Formula  Symmetry  Theory  Result
GaAlNSb  Pmn21  MN12-SX  calculated energy band gap 0.0 eV
orthorhombic iron tetraboride  -  r2SCAN  density of states N(E) averaged over approximately EF ± 0.4 eV 0.337 states/eV per atom; shear modulus (VRH average) 207.6 GPa; VRH Young's modulus 501.6 GPa; Poisson's ratio (Hill) 0.208; longitudinal wave velocity of the polycrystalline aggregate 11.04 km/s; transverse wave speed cT in a polycrystalline solid 6.700 km/s